Computed values

Q: What does LDA give for a two-dimensional structure of GeSb2STe3 [R3m] (1 monolayer)?
A: The formation energy is -0.07 eV per atom.

Q: What does PBEsol give for a (11-20)-oriented α-CaGe2 surface (slab thickness = 8.0 Å)?
A: The theoretical smallest direct gap is 0.555 eV.

Task: estimate the PBEsol result for a (1 0 0)-oriented CaFe2P2 surface [I4/mmm] (slab thickness = 5.7 Å).
Answer: mean distance to the nearest neighbour 2.318 Å, distance between the film's outermost nuclei 4.048 Å and shortest distance between two atoms 2.135 Å

Q: What does BLYP give for a neutral Ru-on-Ta antisite in TaNbRu6 [P4/mmm] (32-atom cell)?
A: The density of states within about 0.4 eV of the Fermi level is 1.023 states/eV per atom.

Task: estimate the SCAN result for a two-dimensional structure of MgSnGe2O4 (remark: doubtful: the cell and its end members may not have kept one structure).
Answer: energy of mixing from MgSn3O4 and MgGe3O4 as such sheets -2.369 meV/atom

Task: estimate the PBEsol result for PtPdSi [I-4m2].
Answer: density of states within about 0.4 eV of the Fermi level 0.402 states/eV per atom

Q: What does PET-OMat-S (machine-learned potential) give for IrWO5 [Amm2]?
A: The lowest optical phonon at the zone centre (negative if imaginary) is 88.15 cm⁻¹.

Q: What does PBEsol give for In5Al3P7As [Cm]?
A: The lattice constant a is 8.119 Å, the lattice constant b is 8.132 Å, the lattice constant c is 12.18 Å and the β of the conventional cell is 109.4 °.